Simulation summary

Compound, Space group, System, Functional, Remark, Result
Ca-Hg-Sn compound Ca2HgSn, "Fm-3m, #225", -, r²SCAN, -, strong-absorption onset (α = 10 μm⁻¹) 0.365 eV; R(589 nm) 64.11 %; refractive index at 589 nm 1.808; imaginary part of the refractive index at 589 nm 3.502; refractive index at 193 nm 0.692; imaginary part of the refractive index at 193 nm 1.520
Cr2PdB2, Immm, -, r2SCAN-L, not the ground state; doubtful, density of states within about 0.2 eV of the Fermi energy 0.673 states/eV per atom
Cu2ZnTiS2Se2, Fmm2, -, optB86b-vdW, doubtful: it includes the strain energy of another functional's geometry, formation enthalpy -0.70 eV per atom
W-Ir-Zn compound W2Ir3Zn, "P4/mmm, #123", -, GGA-PBEsol, -, volume 14.4 Å3/atom
ZrO2, P42/nmc, +0.75% shear strain between [001] and [110], MS1, -, electron band mass 0.84 m_e
lanthanum ruthenium iron oxide LaRu2FeO6, "R3, #146", -, PET-OMat-S (machine-learned potential), -, bulk elastic modulus 169 GPa
C6H14N4O4Te2, "P-1, #2", -, rVV10, -, volume 11.6 Å3/atom
Hf2 S4 Se6 Sn3, "P3m1, #156", -, B3LYP, -, calculated energy gap 1.57 eV
Pt2 S2 Se4 V1, "P-3m1, #164", spins alternating (10-10) planes, TM, -, magnetic moment 0.00 Bohr magnetons per atom
ordered In1.5Ga2.5C3, "Pm, #6", -, r²SCAN, -, crystallographic density D_x 6.251 g/cm^3; mean nearest-neighbour distance 2.042 angstrom; length of lattice vector a 6.307 angstrom; lattice constant b 3.465 angstrom; cell parameter along the c axis 9.615 angstrom; β (conventional cell) 104.7 degrees
hexagonal Gd2O3, P-3m1, +1% biaxial strain in the (10-10) plane, MACE-MPA-0 (machine-learned potential), -, E_strain 0.824 meV atom⁻¹; mean biaxial stress (tension positive) 0.928 GPa
MoPd, R-3m, -, MEAM (force field), -, ΔE relative to Pmma 20.86 meV atom⁻¹